Calculated properties

formula  space group  case  theory  remark  result
C vacancy near the interface of SiO2 on 4H-SiC(11-20)  -  4H-SiC region, 5.3 Å from interface no. 2, 4 Si in the site's first coordination shell  hybrid DFT (HSE06)  one site in one model  total spin magnetization in charge state -1 1 μ_B; nearest Si–Si spacing across the vacancy for q = -1 2.56 Å; largest Hirshfeld atomic magnetic moment, on Si, in charge state -1 0.18 μ_B
Sr₂N  R3̄m, No. 166  relaxed using the r2SCAN functional  r2SCAN with spin–orbit coupling + Boltzmann transport with a constant mean free path  the same calculation in r2SCAN missed its lab check; without dispersion, so weakly bound layers or chains may lie too far apart; so anisotropic that a polycrystal's value can lie far from the mean  weak-field ordinary Hall coefficient at 295 K with the magnetic field along the a axis -3.21 ×10⁻¹⁰ m³/C; R_H (ordinary, B → 0, B ∥ c, T = 295 K, negative if electron-like) -5.42 ×10⁻¹⁰ m³/C; direction-averaged initial slope dρ_H/dB of the ordinary Hall resistivity at 295 K (negative if electron-like) -3.95 ×10⁻¹⁰ m³/C
amorphous SiO₂ with 4.1 OH/nm²  -  reaction O-H* + Ru(EtCp)2 → O-Ru(EtCp)* + EtCpH (Ru(EtCp)2 = bis(ethylcyclopentadienyl)ruthenium) at a full inhibitor layer of (3-aminopropyl)triethoxysilane (bound by APTES + H* → SiC7H18NO2* + C2H6O; 1.4 per nm²), A = 1.45 nm² per cell  rev-vdW-DF2//r2SCAN+rVV10  not checked against measurements; one patch of a glass that a learned potential made; the separated products may be too high; the slab has a lower form  energy of the separated products relative to the separated reactants 1.82 eV
isolated neutral Y–Ag diatomic system  -  lab energies for Y on stationary Ag, classical scattering off the repulsive wall of the lowest electronic state found  scalar-relativistic r2SCAN  not checked against measurements  stopping cross section due to elastic nuclear collisions at 182 eV 433 eV Å²; stopping cross section due to elastic nuclear collisions at 547 eV 836 eV Å²; stopping cross section due to elastic nuclear collisions at 1824 eV 1610 eV Å²; stopping cross section due to elastic nuclear collisions at 5473 eV 2550 eV Å²
Ge  -  substitutional O dopant, charge q = 0, with off-site relaxation of O, n_def = 1×10²⁰ cm⁻³  HSE06 (partly with r2SCAN force constants) + T-matrix and Boltzmann transport  the same calculation in r2SCAN missed its lab check; from a small supercell, whose images affect the defect strongly; rough, as an atom is too loosely held to be harmonic; rough, as it relaxed to another structure than r2SCAN's; that move may be an artifact of one k-point; rough, as its distortion may be an artifact of one k-point  phonon thermal conductivity k_ph at 300 K for a Casimir length of 20 nm 6.17 W m-1 K-1; phonon thermal conductivity k_ph at 300 K for a Casimir length of 100 nm 10.4 W m-1 K-1; phonon thermal conductivity k_ph at 300 K for a Casimir length of 1000 nm 13.7 W m-1 K-1
LuSi  Cmcm, No. 63  ideal stoichiometry  RPBE + transition-state theory with r2SCAN vibrations  the same calculation in r2SCAN missed its lab check on diffusion in compounds; a lower path may exist  E_a(D_f.u., ∥ a, 300 °C) for net transport of whole formula units, non-tracer 4.47 eV; base-10 logarithm of the formula-unit diffusion coefficient for net, non-tracer transport parallel to a, in cm²/s, at 100 °C -59.8; base-10 logarithm of the formula-unit diffusion coefficient for net, non-tracer transport parallel to a, in cm²/s, at 300 °C -38.7; base-10 logarithm of the formula-unit diffusion coefficient for net, non-tracer transport parallel to a, in cm²/s, at 400 °C -32.8
an isolated pair of neutral P and V atoms  -  lowest electronic state found, relative to the separate atoms  scalar-relativistic PBE0  not checked against measurements  interatomic potential at 0.45 Å 1001.0 eV; interatomic potential at 0.5 Å 746.9 eV; interatomic potential at 0.6 Å 444.9 eV; interatomic potential at 0.7 Å 283.4 eV; interatomic potential at 0.8 Å 178.1 eV; interatomic potential at 0.9 Å 108.0 eV
pristine RuAl(110)  -  C atom (bonded to 3 H and C; C-C 1.52 Å) of intact adsorbed GaEt3, 1.00 nm⁻² coverage  r2SCAN on r2SCAN+rVV10 geometries  partly dissociated, with a bond stretched by over 18%; at best metastable, as a reacted form is lower  ground-state partial charge on C from Bader analysis -0.02 e; C Bader charge (core-hole state, incl. hole charge) -1.08 e; adsorbate's uptake of Bader electrons in response to core ionisation (overstates the charge transfer) 0.55
t-ZrO₂  -  Fe interstitial defect, dopant-favourable growth limit, μ_Fe − μ_Fe(elemental) = 0 eV  r2SCAN with HSE06 band edges  a lower state may be missing; not checked against measurements  E_form at the VBM (q = +5) -9.58 eV; E_form at the VBM (q = +4) -8.24 eV; E_form at the VBM (q = +3) -6.31 eV; E_form at the VBM (q = +2) -3.66 eV; E_form at the VBM (q = +1) -0.55 eV; E_form at the VBM (q = 0) 4.28 eV
amorphous InGaZnO4 of low density (5.24 g/cm³)  -  O atom (bonded to 1 In, 1 Ga and 2 Zn; to 1 In, 1 Ga and 1 Zn without the defect; 2.00 Å from the defect) at an O vacancy (charge +2; the missing O was bonded to 1 In, 1 Ga and 1 Zn; nearest metals In at 1.8 Å, Zn at 2.1 Å, Ga at 2.5 Å, Zn at 2.8 Å and Zn at 3.1 Å)  LAK on r2SCAN geometries  such values missed their lab check; a learned potential made the glass; includes a lasting rearrangement of the glass; the sign means little, as η is near 1  NQCC C_Q for ¹⁷O -3.30 MHz
isolated neutral S–As diatomic system  -  lowest-energy electronic solution found, vs. two non-interacting atoms  scalar-relativistic Hartree-Fock  not checked against measurements  interatomic potential at 0.2 Å 9934.3 eV; interatomic potential at 0.25 Å 6153.1 eV; interatomic potential at 0.3 Å 3977.3 eV; interatomic potential at 0.35 Å 2698.5 eV; interatomic potential at 0.4 Å 1915.5 eV; interatomic potential at 0.45 Å 1412.5 eV
Ru(0001)-(2×2)-O surface (0.25 ML, hcp sites)  -  reaction Hf(NMe2)4 → Hf(NMe2)3* + NMe2* (dissociative adsorption), A = 1.01 nm² per surface cell  r2SCAN+rVV10  not checked against measurements  energy of adsorption before reaction, with negative values for bound states -3.22 eV; energy of reaction, from isolated reactants to product -3.06 eV; energy of the product at the best site found, relative to the separated reactants -3.55 eV
interstitial molecular O₂ in amorphous In-Ga-Zn-O with In:Ga:Zn of 2:1:2  -  averaged over sites adjacent to voids, E_F at the CBM, relative to O₂ gas  DFT (r2SCAN)  a learned potential made the glass; not checked against measurements, and a related check on crystals missed; without dispersion  formation energy in charge state 0 0.70 eV; formation energy in charge state -1 0.31 eV; formation energy in charge state -2 0.27 eV
gas-phase reaction SnMe3(iPr-amd) → SnMe3 + iPr-amd  -  iPr-amd: N,N'-diisopropylacetamidinato  CCSD(T)//PBE0-D3(BJ)  not checked against measurements  enthalpy of bond dissociation at 298 K 312.2 kJ/mol
hydroxylated monoclinic HfO₂(1̄11) with terminal and bridging OH densities of 2.3 and 2.3 nm⁻² respectively  -  band of the S-C stretch of CH2 bonded to C and S (mixed with the rock of CH3 bonded to C; skeletal bend at Hf bonded to six O and S; one mode per cell) at the reacting site after the step OH* + EtSH → SEt* + H2O, in-plane cell area of 1.3 nm²  r2SCAN+rVV10  the product may have lower forms  mean bond length ⟨r⟩ of the stretching bonds 1.828 Å; bond-projected interatomic force constant in Cartesian coordinates 11.3 eV/Å²; contribution of the assigned motion to the band 58 %
diamond cubic Si  Fd-3m  Zn on Si's site next to a vacancy of Si, charge -2, spin 1, about C3v symmetry, nucleus: Si with 3 Si at 2.33 to 2.36 Å and 1 Zn at 2.38 Å, 4.33 Å from the atom with the most spin, mean of 3 alike  r2SCAN on HSE06 geometries  -  spin density integrated over the atom's Voronoi cell 0.032 electrons
isolated neutral Mo–Pt diatomic system  -  lowest-energy electronic solution found, vs. two non-interacting atoms  scalar-relativistic r2SCAN  not checked against measurements; lacks spin-orbit coupling, which matters here  interatomic potential at 1.1 Å 149.3 eV; interatomic potential at 1.2 Å 91.44 eV; interatomic potential at 1.3 Å 55.65 eV; interatomic potential at 1.4 Å 33.21 eV; interatomic potential at 1.5 Å 19.15 eV; interatomic potential at 1.6 Å 10.44 eV
gas-phase dissociative ionization e⁻ + SiMe2(SMe) → SiMe2⁺ + SMe + 2 e⁻  -  -  r2SCAN-D4//ωB97X-D3(BJ)  not checked against measurements  thermochemical threshold E_th(0 K) 10.41 eV
Rh  Fm3̄m, No. 225  freestanding (111) thin film (t = 1.1 nm), 5 layers of atoms, upper face decorated with ordered oxygen adatoms (8 nm⁻²), J ∥ [12̄1], T = 300 K  RPBE on rescaled r2SCAN geometries  not checked against measurements; functionals differ widely on its moments  conductance per unit width in the ballistic limit 22.2 G₀/nm; area-specific ballistic conductance G_bal/A 1.55 ×10¹⁵ S/m²; ballistic conductance per unit area normalised by its bulk value 0.686; conductivity normalised by its bulk value at the same constant τ 0.497; ballistic conductance relative to the clean film along the same crystal direction 0.872
additional molybdenum atom in the amorphous TiSi matrix  -  starting positions at the largest voids, after relaxation, mean over sites  PBEsol on r2SCAN geometries  the same calculation in r2SCAN missed its lab check; a learned potential made the glass; other atoms move most in some hops; some hops end in hardly any well; single hops understate the barrier to diffusion  lowest single-hop migration barrier 1.52 eV; solution energy at the saddle point of the lowest-barrier hop, relative to bulk Mo 1.65 eV
diffusion of the Al vacancy along the coincidence interface of Al-terminated θ-CuAl2(001) with two sheets of graphene  -  commensurate 3:20 surface cells, θ = 15°, ε(graphene) = 3.5%, -0.4%  RPBE+D4  the same calculation in r2SCAN missed its lab check; an idealized interface; its dispersion energy is unsure  segregation energy referenced to the identical defect in bulk CuAl₂ (negative values favor segregation) -0.85 eV
amorphous Al₂O₃ with 7.2 OH/nm²  -  MoOF4 adsorbed on a full inhibitor layer of acetylacetone (enol) (bound by Hacac + OH* → C5H7O2* + H2O; 3.6 per nm²), less one molecule per cell,, 1.11 nm² periodic slab, gas held at 10 Pa  transition-state theory on optB88-vdW//r2SCAN+rVV10  not checked against measurements; one patch of a glass that a learned potential made; the slab has a lower form; with estimated vibrations  log10 θ_eq of the intact molecule at 400 °C, neglecting reactions -5.2
Mo substituting for Sc at the Σ5 (210)[001] symmetric tilt grain boundary in L12 Al3Sc  -  substituting on the most open Sc site, one solute atom per 1.12 nm²  DFT (r2SCAN)  not checked against measurements  bulk-to-segregation-site energy difference for the solute, substitutional in bulk Al₃Sc as reference (negative = exothermic segregation) 0.25 eV
polar orthorhombic (Pca21) HfO₂ with Ga on 12.5% of the cation sites and Nb on 12.5% of the cation sites  -  no applied stress, one quasirandom Hf₂₄Ga₄Nb₄O₆₄ supercell, single-domain homogeneous reversal, Pbcm-mediated, O crossing from one side of the cation planes to the other  DFT (LDA)  not checked against measurements  switching barrier E_b 133.0 meV per formula unit; ΔE between final and initial polarization states, E_final − E_initial, with dopants kept on their original sites 3.7 meV per formula unit; P_s along c (ΔP/2) 75.9 μC/cm2
OH⁻-mediated Si–Ge bond scission in the SiGe model cluster SiF₃-GeH₃ in water  -  microsolvated by 3 extra waters, 1 mol/L etchant, associative route  DLPNO-CCSD(T)/CBS//B3LYP-D4 plus ωB97M-V/SMD solvation  this method missed its lab check; the change with temperature is unreliable; ωB97M-V's barriers for Ge and SiGe are far above those from measured etch rates  log10(k_Eyring/s⁻¹) per bond at 80 °C with 1 mol/L etchant 4.4
aqueous oxidation of the Si-Si bond of Si(OSiH3)(SiH3)(OH)-SiH3 (a cluster model of silicon with oxygen) by HO2⁻  -  with 3 extra water molecules treated explicitly, 1 mol L⁻¹ etchant, oxidation via a multistep mechanism  ωB97M-V/SMD//B3LYP-D4  this method missed its lab check  activation free energy at 25 °C (largest rise from the reactants or any earlier minimum) 29.3 kJ/mol; log10(k_Eyring/s⁻¹) per bond at 25 °C with 1 mol/L etchant 7.7
(0001) face of graphite  -  one impact of a neutral 14 eV Ar atom, incident axis tilted 45° from the surface normal, two top-layer C atoms 1.26 and 0.43 Å off axis, slab T = 0 K, depth from the top host atom (+ below, − above)  r2SCAN molecular dynamics  one trajectory, not a mean  PE gain (t = 1.3 fs) -0.03 eV; PE gain (t = 9.2 fs) 0.08 eV; PE gain (t = 17.2 fs) 0.75 eV; PE gain (t = 25.6 fs) 2.77 eV; PE gain (t = 33.1 fs) 4.43 eV; PE gain (t = 35.2 fs) 4.59 eV
bcc Mo(110) / Al-terminated Cmmm Al2Ti(001) junction  -  stacking from bottom to top, 14:4 coincidence cell, strain ≤ 2.4%, close-packed rows rotated by 5° from one crystal to the next  RPBE  the same calculation in r2SCAN missed its lab check; an idealized interface  W_ad of the Mo/Al₂Ti interface with Mo below 3.26 J/m2
SiBr₂I/C54-TiSi₂(131) (Si/Ti-terminated, axis convention a < b < c)  -  -  rev-vdW-DF2  some starts fell apart, so it may be short-lived  shortest Si-Ti distance (adsorbate Si, surface Ti) 2.53 Å; shortest bond from adsorbate Si to surface Si 2.90 Å; shortest Br-Ti distance (adsorbate Br, surface Ti) 2.51 Å; shortest I-Ti distance (adsorbate I, surface Ti) 2.82 Å; maximum Br-Si bond length within the adsorbate 2.65 Å; intramolecular Si–I bond length of the adsorbed species 2.77 Å
rock salt ZnO with Li on 8.33% of the cation sites and Ga on 8.33% of the cation sites  -  stress-free, one quasi-random Zn40Li4Ga4O48 cell  r2SCAN+rVV10  -  effective coordination number of oxygen 5.9; average bond length of O 2.111 Å
gas-phase dissociative electron attachment e⁻ + MoCp2(OH) → MoCp2⁻ + OH  -  -  ωB97M-V//ωB97X-D3(BJ)  not checked against measurements  thermochemical threshold E_th(0 K) 2.68 eV
dangling bond on an Al atom bonded to three N, near Si₃N₄/polar-Al₀.₂₅Ga₀.₇₅N interfaces  -  0.7 Å into the Al0.25Ga0.75N from interface 1, the metal face, (0001), of Al0.25Ga0.75N against Si3N4, total charge +1, reaction: Al-H + H on an anion → bare Al + H2  HSE06 + transition-state theory with a kT/h prefactor  one path at one site in one model; not checked against measurements  order of magnitude, log10(k/s⁻¹), of the forward rate with zero-point vibrational energy correction at 125 °C 0.6; order of magnitude, log10(k/s⁻¹), of the forward rate with zero-point vibrational energy correction at 400 °C 5.9; log10 of the ZPE-corrected reverse rate constant in s⁻¹ at 125 °C 10.9; log10 of the ZPE-corrected reverse rate constant in s⁻¹ at 400 °C 11.9